BaSi4O9 (P321), interstitial F by the study of a defect (r2SCAN, against HSE06's band edges, with one trapped carrier's self-interaction removed) -> formation energy of the defect with the Fermi level at mid-gap, under growth conditions that favour it 1.05 eV, mid-gap formation enthalpy ΔHf of the F interstitial (Δμ_F = 0 relative to the element) -2.14 eV
antifluorite Mg2C by DFT (r2SCAN) -> bulk elastic modulus 98 GPa; vs expt.: bulk modulus 87 GPa (cubic)
tetragonal As2O5 by hybrid DFT (HSE06) -> theoretical min. direct gap 3.72 eV, theoretical band-gap energy (incl. SOC) 3.73 eV, crystal density 4.45 g/cc, energy relative to competing phases -130 meV/atom; vs expt.: As2O5 (phase not stated): density 4.32 g/cm³ (described as amorphous powder)
Rh3SmSi2 (P6/mmm, No. 191) by DFT (r2SCAN) -> bulk elastic modulus 188 GPa
Sc3SbTe2 (C2/m, No. 12) by r2SCAN+rVV10 -> bulk elastic modulus 69 GPa
(111) cubic Sc2O3 surface by DFT (r2SCAN) (remark: on (111), next to O and Sc) -> ΔE‡_diss from H2(g) (r²SCAN) 0.46 eV, H2 dissociation barrier relative to the adsorbed molecule at the r2SCAN level 0.57 eV, r2SCAN saddle-point energy for H2 dissociation 0.46 eV
CuPtHf2 (P21/m, No. 11) by DFT (r2SCAN) -> V/N 18 Å³/atom
(111) CsCl-type MnV surface by DFT (r2SCAN) -> surface formation energy 2.6 J m⁻²
MnV12Ge3 (Pmmm, No. 47) by DFT (r2SCAN) -> crystal density 6.98 g/cc, energy relative to competing phases 15 meV/atom, cohesive energy per atom 4.74 eV atom⁻¹, DOS at the Fermi level 0.82 per eV per atom
Hf5Ga2N3 (R-3m, No. 166), dilute solid solution of fluorine by DFT-PBEsol -> E_sol(F_N) -1.77 eV, solution energy of F on the N site at saturation 2.76 eV, volume change per F atom substituting for N 4.1 Å^3
DyBa2SbO6 (Fm-3m, No. 225) by DD-r2SCANH (remark: 4f levels left out) -> difference between the lowest direct and fundamental band gaps (E_dir − Eg) in DD-r2SCANH 0.00 eV
Sn2La2SiO9 (C2/m, No. 12) by an optimally tuned hybrid (PBE-based) -> tuned SR EXX fraction 24.7 %, mean-square spread of the Wannier orbital chosen for optimal tuning 1.29 Å²
Be17Zr2 (R-3m, No. 166) by r2SCAN+rVV10 -> theoretical VBM–CBM gap 0.0 eV
ErSF (P4/nmm, No. 129) by DFT (r2SCAN) -> G 64 GPa, Young's modulus E 162 GPa
C2H6N4S2 (C2/c), (111) surface by r2SCAN+rVV10 -> IP 5.7 eV
CuSr (P63/mmc, No. 194) by vdW-DF-cx -> V/N 30 Å³/atom